a Si vacancy with added 4 H near the interface of SiO2 on the polar faces of 4H-SiC, 0.7 Å into the 4H-SiC from interface 1, the Si face, (0001), of 4H-SiC against SiO2
functional: r²SCAN
remark: one site in one model; one charge is only metastable; the defect moves or rebonds away from this site; includes a wider rearrangement of the stack; its depth differs with its charge; the same calculation in HSE06 missed its lab check
+4/+3 CTL referenced to the 4H-SiC VBM: -0.35 eV
+4/0 CTL referenced to the 4H-SiC VBM: -1.36 eV